Calculations on CaMn$_{4}$O$_{8}$ (R-3m, no. 166) (biaxial ε$_{∥}$ = +1%, (0001) plane) with PW91 yield a net magnetic moment of 0.77 μB/atom.

With optB88-vdW, we obtain for VMnB$_{2}$ (Amm2, no. 38) a net magnetic moment of 0.33 μB/atom.